Computed values

| Formula | Space group | Case | Functional | Enthalpy relative to the R-3c structure [meV/atom] |
|---|---|---|---|---|
| CSe<sub>2</sub> | Cmce | pressurized to 1 GPa | PET-OMat-S+D3(BJ) (machine-learned potential) | -8.940 |